Simulation summary

| Crystal | Space group | System | Theory | Remark | Result | experimental value |
|---|---|---|---|---|---|---|
| ZrTa2C3 | P4/nmm, no. 129 | - | WC | - | volume 11.6 Å³/atom | - |
| InCd2N | R-3m, no. 166 | on the lattice of Mg2InN | HSE03 | - | density of states within about 0.2 eV of the Fermi level 0.349 states/eV per atom; mean Fermi velocity 5.099 10⁵ m/s | - |
| RhKSe2 | R3m, no. 160 | +3% biaxial strain in the (0001) plane, other dimensions held | rev-vdW-DF2 | - | lowest optical phonon at the zone centre (negative if imaginary) 90.78 cm⁻¹ | - |
| BaBeSiO4 | Cm | - | RPA@r²SCAN | - | formation energy -3.23 eV/atom | - |
| SrGa2O4 | Pnma | - | PBEsol | - | transverse speed of sound in a polycrystal 3.663 km/s; elastic Debye temperature 547.3 K | - |
| GaAlB2P4 | Pm | - | PBEsol | doubtful | mean electron effective mass 0.33 m_e | - |
| MgLiCsTe2 | I-4m2, no. 119 | - | WC | - | hole mass (harmonic mean over directions) 0.999 m_e | - |
| KO2F2 | C2/m | - | PBEsol | - | volume 17.2 Å³/atom | - |
| Al7As5Sb2 | R3m, no. 160 | at 6 GPa | PET-OMat-S (machine-learned potential) | - | lowest optical phonon at the zone centre (negative if imaginary) 28.73 cm⁻¹ | - |
| RbGeH2 | C2, no. 5 | - | MACE-MPA-0 (machine-learned potential) | - | lowest optical phonon at the zone centre (negative if imaginary) 38.86 cm⁻¹ | - |
| HfSeTe | P3m1 | - | rVV10 | - | volume 28.6 Å³/atom | - |
| Ti4PtAg | Cmmm | - | HSE06 | doubtful: it relaxed to a cell whose proportions differ from the given one's by over 8% | density of states within about 0.2 eV of the Fermi level 0.497 states/eV per atom; shear modulus (Hill average) 51.97 GPa; Young's modulus (Hill average) 140.0 GPa; Poisson's ratio (Hill average) 0.347; longitudinal speed of sound in a polycrystal 5.153 km/s; transverse speed of sound in a polycrystal 2.496 km/s | - |
| Mo3S5Se | Cm, no. 8 | - | r²SCAN+rVV10 | - | density 5.207 g/cm³; mean distance to the nearest neighbour 2.379 Å; lattice constant a 13.38 Å; lattice constant b 3.240 Å; lattice constant c 8.425 Å; β of the conventional cell 113.0 ° | - |
| Ta2CaSr3O9 | P-3m1, no. 164 | - | r2SCAN | - | volume 14.0 Å³/atom | - |
| Al2Ga2P3Sb | Cmm2, no. 35 | - | vdW-DF3-opt2 | - | hole mass (harmonic mean over directions) 0.206 m_e | - |
| ZnCuTi4 | P4/mmm, no. 123 | - | r2SCAN | without LO-TO splitting | highest zone-center phonon frequency 291 cm-1 | - |
| CuSr | R-3m, no. 166 | - | r²SCAN+SOC | - | formation energy -0.08 eV/atom | - |
| AgIn | P63/mmc, no. 194 | - | HSE06 | - | volume 23.2 Å³/atom | - |
| Al3Cu2Sr | P6/mmm, no. 191 | - | HSE06 | without LO-TO splitting | highest zone-center phonon frequency 366 cm-1 | - |
| Zn2Pt | P-3m1, no. 164 | - | vdW-DF-C09 | - | calculated band gap 0.00 eV | - |
| SnGe5S2Te4 | Cm | - | TASK | - | calculated band gap 0.80 eV | - |
| GaIn3Se3S | Cm, no. 8 | at 4 GPa | r²SCAN+D3(BJ) | - | longest distance from Ga to its first shell of neighbours 2.588 Å; change in volume -9.648 % | - |
| MnCdTe2 | Pmm2, no. 25 | - | r²SCAN+rVV10 | not the ground state | volume 33.1 Å³/atom | - |
| ZrSrTeO6 | P312, no. 149 | - | r2SCAN | - | calculated band gap 3.43 eV | - |
| BiLiSSe | R3m, no. 160 | - | evGW@r²SCAN | - | calculated smallest direct gap 2.006 eV | - |
| Ag10PtAu | Fmmm | - | PBEsol | - | density of states within about 0.4 eV of the Fermi level 0.279 states/eV per atom | - |
| CsRbH2Te2 | Pm | - | r²SCAN+SOC | - | formation energy -0.66 eV/atom | - |
| Zr3SSe3Te2 | P3m1 | - | BEEF-vdW | - | volume 28.9 Å³/atom | - |
| rhombohedral Sb2Te3 | R-3m | - | HSE06+D3(BJ) | - | calculated band gap 0.18 eV | band gap 0.3 eV (rhombohedral) |
| B6Ge | R-3m, no. 166 | - | HISS | - | shear modulus (Hill average) 109.2 GPa; Young's modulus (Hill average) 272.1 GPa; elastic constant C11 457.0 GPa; elastic constant C12 110.9 GPa; elastic constant C13 60.11 GPa; elastic constant C33 284.1 GPa | - |
| ZnAs2Te | R3m, no. 160 | - | r²SCAN+D3(BJ) | - | volume 24.8 Å³/atom | - |
| AuMgLiSe2 | Pccm, no. 49 | - | DD-RSH-CAM | - | calculated smallest direct gap 3.979 eV | - |